Calculated properties

1. Al4P3As in P3m1, (11-20) surface, 5.8 Å film: HSE surface energy per unit area 0.9 J/m^2
2. orthorhombic YAsO in Imm2, #44, (100) surface, 9.8 Å thick film: DFT-LDA (remark: doubtful: the cell's symmetry or starting geometry may have kept it from a lower structure) surface energy per unit area 1.2 J/m^2